monoclinic HfO2 (P21/c), Br on O's site, on the O site with 3 Hf neighbours at a mean 2.08 Å, net spin 0 μB at charge +3 and 1 μB at charge +2; HISS (remark: it has rearranged away from the named sites; a lower electronic state was found; one charge is never the lowest (negative U); such values missed their lab check); vertical emission energy if radiative (electron capture at charge +3): 1.65 eV